First-principles data

| Crystal | Symmetry | Case | Method | Remark | Result |
|---|---|---|---|---|---|
| gas-phase abstraction step Al(CH₃CH(CH₃)O)(CH₃)₂ + O → Al(CH₃C(CH₃)O)(CH₃)₂ + OH | - | - | transition-state theory with Eckart tunneling on ωB97M-V//ωB97X-D3(BJ) | in ωB97M-V at 300 °C it's limited by collisions, so only an upper bound; overstated, as the saddle lies below the reactants; the pair may be trapped as a complex | log10 k_HPL at 100 °C (k in cm³/molecule/s) -9.2; log10 k_HPL at 200 °C (k in cm³/molecule/s) -9.2; log10 k_HPL at 300 °C (k in cm³/molecule/s) -9.1; log10 k_HPL at 400 °C (k in cm³/molecule/s) -9.1 |
| non-crystalline Ga-Zn oxide of metal composition Ga:Zn = 1:1 | - | O atom (bonded to 2 Ga and 1 Zn; 2.86 Å from the defect) at an O vacancy holding one H (charge -1; as H on metal; the missing O was bonded to 2 Ga and 1 Zn; nearest metals Ga at 1.2 Å, Ga at 1.7 Å, Zn at 2.7 Å, Ga at 3.5 Å and Zn at 3.6 Å) | r2SCAN meta-GGA | not checked against measurements; a learned potential made the glass; metals trap two of the electrons; without the cell's charged background, about 0.2 eV higher per unit of positive charge; with the core hole its sign may differ | O 1s binding energy shift in the initial-state approximation, relative to the O mean in the pristine film -0.32 eV; defect-induced initial-state shift in the O 1s binding energy of the same atom 0.20 eV |
| zincite (zinc monoxide) | - | vacant oxygen site next to a sodium substitutional on zinc, charge 0, spin 1/2, about Cs symmetry, nucleus: Zn with 3 O at 1.93 Å, 3.36 Å from the atom with the most spin | DD-PBE0 on HSE06 geometries | this charge is never the stable one; the isotropic part lacks core polarization | ⁶⁷Zn isotropic hyperfine interaction A_iso 65.5 MHz; axial component (A∥ − A_iso)/2 of the ⁶⁷Zn hyperfine tensor 5.82 MHz |
| CH₃N(CH₂)CH₂CH₂N(CH₃)CH₃ transfer from adsorbed Ni(CH₃N(CH₂)CH₂CH₂N(CH₃)CH₃)Cl₂ to the Al-terminated NiAl(100) surface to leave adsorbed NiCl₂ | - | - | harmonic transition-state theory on r2SCAN+rVV10//rev-vdW-DF2 | the same calculation in rev-vdW-DF2 missed its lab check on barriers | log10 of the rate constant of the forward reaction in s⁻¹ at 200 °C 5.6; log10 of the rate constant of the forward reaction in s⁻¹ at 300 °C 7.3; log10 of the rate constant of the forward reaction in s⁻¹ at 400 °C 8.4; log10 of the backward rate constant in site⁻¹ s⁻¹ at 300 °C and unit coverages 9.7 |
| stibnite (antimony(III) sulfide) | - | zirconium substitutional on antimony, Wyckoff 4c, CN = 5 (S), d_avg = 2.70 Å | r2SCAN+rVV10 | - | Bader charge on Zr for defect charge state q = +1 2.18 e; Bader charge on Zr for defect charge state q = -1 2.15 e |
| conversion of the ring species cyclo[CH₂CH₂CH₂CH₂CH₂]* to cyclo[CH₂CH₂CH₂CH₂CH]* with release of H* onto Si/Ti-terminated Ti₅Si₃(0001) | - | - | rev-vdW-DF2 | this method missed its lab check; the program warned about an electronic state | activation energy from the adsorbed reactant 0.23 eV; transition-state energy relative to the gas-phase reactant -0.41 eV |
| amorphous HfO₂ on an amorphous InGa₃Zn₂O₈ substrate | - | added N atom (bonded to 2 Ga at 1.90 to 1.99 Å, 1 Zn at 1.95 Å and 1 Hf at 2.39 Å; 0.7 Å into the amorphous InGa3Zn2O8 from the interface) at an O vacancy with 2 N in place of 2 O beside it (charge 0; 0.2 Å into the amorphous InGa3Zn2O8 from the interface) in a stack | HSE06 hybrid DFT | one small model of the interface; includes a wider rearrangement of the stack; atoms move off their sites | IAO-derived net atomic charge q(N) in the ground state -1.12 e |
| non-crystalline Ga-Zn oxide of metal composition Ga:Zn = 5:1 | - | O atom (of a hydroxyl; neighbours Ga at 1.88 Å (which has 4 O), Ga at 1.91 Å (5 O); H at 0.997 Å; 1.0 Å from the defect) at interstitial H (charge +1; as a hydroxyl; nearest metals Ga at 2.5 Å, Ga at 2.6 Å, Ga at 2.6 Å, Ga at 2.7 Å and Ga at 3.3 Å) | LAK ΔSCF on r2SCAN geometries | a learned potential made the glass; includes a lasting rearrangement of the glass; without the cell's charged background, about 0.2 eV higher per unit of positive charge | O 1s BE shift vs. mean O BE of the defect-free film 1.11 eV |
| In-Ga-Zn oxide (amorphous, 5:1:6 metal atomic ratio) | - | In atom (bonded to 6 O at 2.11 to 2.30 Å), quenched, defect-free, sample ID 6 | LAK on r2SCAN geometries | such values missed their lab check, which had only other elements; a learned potential made the glass | C_Q(¹¹⁵In) -197 MHz |
| CuCl(110) facet | - | ligand transfer Cl* + BBr3 → Br* + BClBr2, which hands Br to a top Cu atom (originally bonded to 3 Cl), 1.60 nm² supercell | r2SCAN+rVV10 | this method missed its lab check on barriers; the whole slab distorted, so it may not be the real surface | energy barrier from the adsorbed state 0.51 eV; transition-state energy vs. reactants at infinite separation -0.11 eV; reverse barrier from an intermediate 0.14 eV |
| 4H-carborundum | - | carbon self-interstitial next to a phosphorus substitutional on carbon, at the h site of C, total magnetic moment 0 μ_B for q = +3 and 1 μ_B for q = +2, metastable configuration for q = +2 | HSE06 hybrid DFT | it has rearranged away from the named sites; the pair isn't bound at some charges; such barriers missed their lab check, and real ones can be far lower | ΔEb for e⁻ capture (Marcus), initial charge state +3 0.19 eV; classical barrier for hole capture at charge state +2 (configuration-coordinate diagram) 0.27 eV; Marcus activation energy for hole capture by the defect in charge state +2 0.36 eV |
| the aqueous oxidation of the Si-H bond of Si(SiH3)3-H (a cluster model of silicon) by H2O2 | - | 6 further explicit waters, etchant at 1 mol/L, one-step oxidation | ωB97M-V/SMD//B3LYP-D4 | this method missed its lab check | gas-phase electronic contribution to ΔG‡ at 25 °C 96.9 kJ/mol; ΔΔG‡_solv (continuum model, 25 °C) 0.9 kJ/mol; zero-point component ΔE_ZPE of the Gibbs activation energy at 25 °C -3.9 kJ/mol; thermal enthalpy correction to ΔG‡ (excluding ZPE) at 25 °C 0.8 kJ/mol; entropic contribution (−TΔS‡) to the Gibbs free energy of activation at 25 °C 52.4 kJ/mol |
| interstitial O near the β-Ga₂O₃(2̄01)/a-Al₂O₃ interface | - | inside the amorphous Al₂O₃ film, 3.1 Å off interface 1, +2 state bonded to 2 aluminum and 1 oxygen, -2 state bonded to 3 aluminum | r2SCAN meta-GGA | one site in one model; its depth differs with its charge; the same calculation in HSE06 missed its lab check | charge transition level (CTL) +1/0 with the β-Ga₂O₃ VBM set to zero 1.31 eV |
| diamond cubic Si | Fd-3m | Y on Si's site, charge -1, Y relaxed off the site | r2SCAN + T-matrix | not checked against measurements; rough, as an atom is too loosely held to be harmonic | lowest resonance frequency of phonon scattering from scattering phase shifts, sharp and broad resonances alike 1.1 THz |
| W(NtBu)2(NMe2)2 adsorbed on hydroxylated β-Ga2O3(010), with 5.8 terminal OH and 5.8 bridging OH per nm² | - | coverage 0.49 per nm², intact | rev-vdW-DF2//r2SCAN+rVV10 | not checked against measurements; at best metastable, as a reacted form is lower in r2SCAN+rVV10 | E_slab+ads − E_slab − E_ads,free -1.14 eV |
| ordered Hf₀.₅Zr₀.₅O₂ | Pc, monoclinic | tantalum substitutional on hafnium next to an aluminum substitutional on zirconium, polar orthorhombic phase, Hf and Zr in alternate (001) planes, charge +1, spin 1/2, about C1 symmetry, nucleus: O with 1 Al at 1.98 Å, 1 Zr at 2.04 Å and 1 Hf at 2.15 Å, 2.43 Å from the atom with the most spin | r2SCAN on HSE06 geometries | a lower, rearranged state exists | oxygen-17 quadrupole coupling constant (QCC) -1.77 MHz; spin density integrated over the atom's Voronoi cell 0.154 electrons |
| clean Nb(110) | - | ordered monolayer of the carboxylic acid C7H6O2 (R-COOH → RCOO* + ½ H2, R = phenyl), 2-molecule cell, 4.34 molecules/nm² | rev-vdW-DF2 | this kind of calculation missed its lab check; such changes were mostly too negative; a carboxylate has bent over, and binds through its carbon too | work function shift relative to the uncoated surface -1.18 eV |
| monoclinic HfO₂(010) slab contacted on both sides by TiN(001), with a surplus of 3.7 O atoms nm⁻² | - | Hf atom (bonded to 7 O at 2.15 to 2.28 Å and 1 N at 2.19 Å; bonded to the added N; 3.1 Å into the monoclinic HfO2(010) from the electrode's outer plane) at N on O's site (2.1 Å into the monoclinic HfO2(010) from the electrode's outer plane) in a stack | r2SCAN ΔSCF | atoms' shifts narrowly missed their lab check; one small model of the interface; the shift's zero is unsure by a few tenths of an eV; the frozen core made Hf's shifts 21% too large in test molecules | Hf 4f binding energy shift referenced to the average in defect-free monoclinic HfO₂(010) at 3–5.5 Å from the metal 0.06 eV |
| non-crystalline In-Zn oxide of metal composition In:Zn = 1:3 | - | Zn atom (neighbours O at 1.99, 2.03, 2.03 and 2.06 Å; nearest metal Zn at 2.78 Å; 2.34 Å from the defect) at interstitial H (charge +1; as a hydroxyl; nearest metals Zn at 2.3 Å, Zn at 2.4 Å, Zn at 2.5 Å, Zn at 2.8 Å and In at 3.3 Å) | r2SCAN meta-GGA | not checked against measurements; a learned potential made the glass; includes a lasting rearrangement of the glass; without the cell's charged background, about 0.2 eV higher per unit of positive charge; with the core hole its sign may differ | Zn 1s binding energy shift in the initial-state approximation, relative to the Zn mean in the pristine film 0.16 eV; defect-induced initial-state shift in the Zn 1s binding energy of the same atom 0.33 eV |
| baddeleyite (zirconium oxide) | - | hafnium substitutional on zirconium next to a germanium substitutional on zirconium, charge -1, spin 1/2, about C1 symmetry, nucleus: Ge with 3 O at 1.84 to 1.87 Å, part of the defect and with the most spin | HSE06 hybrid DFT | this charge is never the stable one; the isotropic part lacks core polarization | smallest-magnitude principal value of the ⁷³Ge hyperfine tensor -1058 MHz; ⁷³Ge hyperfine principal value A2 (ordered by magnitude) -1059 MHz; ⁷³Ge principal hyperfine coupling constant (largest in magnitude) -1106 MHz |
| otherwise clean GaP(001)-2×4 with mixed dimers | - | reaction AsH2C(CH3)3(g) + CH3* → AsHC(CH3)3* + CH4(g) (exchange with a surface group; the molecule's H atom bonds to the surface group's C atom, and the rest of the molecule stays on the surface) at a surface Ga atom, adsorbate on an adjacent P: H, cell area: 2.36 nm² | HSE06-D3(BJ)//r2SCAN+rVV10 | not checked against measurements; the barrier may be largely the molecule's release from another site | reaction barrier with respect to the adsorbed initial state 1.95 eV; relative energy of the TS (separated reactants = 0) 0.75 eV; Ea,rev (from adsorbed products) 2.28 eV |
| the gas-phase protolysis Si(CH3)2(NH2)2 + NH3 → Si(CH3)(NH2)3 + CH4 | - | - | transition-state theory with Eckart tunneling on PW6B95-D3(BJ)//ωB97X-D3(BJ) | the same calculation in ωB97M-V missed its lab check on rates | log10 k_HPL at 100 °C (k in cm³/molecule/s) -38.9; log10 k_HPL at 200 °C (k in cm³/molecule/s) -33.8; log10 k_HPL at 300 °C (k in cm³/molecule/s) -30.4; log10 k_HPL at 400 °C (k in cm³/molecule/s) -27.9 |
| regular near-interface Si-Si bond in SiO₂/Si(001) after Cl addition (model 2) | - | Si side of interface 1, d = 1.9 Å | TASK | one site in one model; the passivant doesn't stay bonded at the defect; the defect moves or rebonds away from this site; its rebonding leaves an atom further out short of a bond; the same calculation in HSE06 missed its lab check | thermodynamic charge-state transition energy (0/-1) from the top of the silicon valence band 0.12 eV |
| InP(110) clean surface | - | reaction N (adatom) + P (top layer) → N (top layer) + P (adatom) (incorporation of an adatom), 1.47 nm² supercell | r2SCAN+rVV10 | includes a rearrangement of the surface | bond length averaged over the top-layer N atom's bonds to the host lattice 2.08 Å |